{"formula": "monoclinic hafnium(IV) oxide", "case": "V_O, on the O site with 4 Hf neighbours at a mean 2.20 Å, net spin 1 μB at charge -1 and 2 μB at charge -2", "xc": "DFT-r2SCAN", "remark": "the spin is unsure; one charge would lose its carrier to a band; from an extrapolated curve; such values missed their lab check", "Franck–Condon shift dFC in charge state -2, from the geometry of charge state -1 [eV]": 0.55, "Huang–Rhys factor for lattice relaxation after the charge-state change -1 → -2, evaluated in charge state -2": 15}